{"compound": "Mo9Ge", "space_group": "P4/m", "method": "DFT (r2SCAN)", "density [g/cm³]": 9.60, "energy above competing phases [meV/atom]": 312, "cohesive energy [eV/atom]": 5.21, "states at Fermi level [per eV per atom]": 0.59}
{"compound": "BaGdYSiTe2", "space_group": "P3m1", "method": "DFT (r2SCAN)", "density [g/cm³]": 5.70, "energy above competing phases [meV/atom]": 88, "cohesive energy [eV/atom]": 4.71}
{"compound": "MgCu23Al8", "space_group": "Fm-3m", "method": "DFT (r2SCAN)", "density [g/cm³]": 7.19, "cohesive energy [eV/atom]": 3.93, "states at Fermi level [per eV per atom]": 0.24}
{"compound": "Mn2Al2Sn3Si2", "space_group": "Immm", "method": "DFT (r2SCAN)", "density [g/cm³]": 6.20, "energy above competing phases [meV/atom]": 181, "cohesive energy [eV/atom]": 3.67, "states at Fermi level [per eV per atom]": 0.30}